r2SCAN+rVV10 gives orthorhombic La5Si2Bi2 in Cmce, no. 64 a density of 6.97 g cm⁻³, a formation energy with respect to competing phases of 16 meV per atom, a cohesive energy (E_coh) of 4.96 eV/atom and a total density of states (TDOS) at EF of 0.69 per eV per atom.